Simulation summary

With LDA, we obtain for the (10-11) Cd2BaSb2 surface (P-3m1) (7.3 Å thick) an E_vac − E_CBM of 3.14 eV.
Calculations on a two-dimensional (2D) nanosheet of gray As (R-3m) (layer count 1) with rev-vdW-DF2 yield an E_vac − E_CBM of 3.97 eV.
With r²SCAN, we obtain for the (11-20) PbSb2O6-type SrSb2O6 surface (5.4 Å thick) an E_vac − E_CBM of 4.20 eV.
Calculations on the (10-10) surface of ScGaN2 (R-3m) (3.6 Å film) with optB88-vdW yield an E_vac − E_CBM of 3.78 eV.
Calculations on a two-dimensional (2D) nanosheet of SnPbO2 (Pmma) (number of layers: 2) with rev-vdW-DF2 yield an E_vac − E_CBM of 3.00 eV.
Calculations on the (0001) InGaO3 surface (R-3) (9.4 Å thick) with PBE+D4 yield an E_vac − E_CBM of 4.41 eV.
With WC, we obtain for a two-dimensional (2D) nanosheet of BiCl3 an E_vac − E_CBM of 4.52 eV.
With RPBE+D3, we obtain for a two-dimensional (2D) nanosheet of ordered Sn0.25Ge0.75SSe (remark: doubtful) an E_vac − E_CBM of 5.35 eV.
With PBEsol+D3(BJ), we obtain for the (100) α-cristobalite GeO2 surface (10.0 Å thick) an E_vac − E_CBM of 5.05 eV.
With PBE+D3, we obtain for the (11-20) SnMgCS surface (R3m) (5.7 Å thick) an E_vac − E_CBM of 3.35 eV.
Calculations on a two-dimensional (2D) nanosheet of NbSe2Br2 with PBEsol yield an E_vac − E_CBM of 4.17 eV.
With PBEsol, we obtain for the (100) CdBaPF surface (P4/nmm) (8.7 Å thick) an E_vac − E_CBM of 2.53 eV.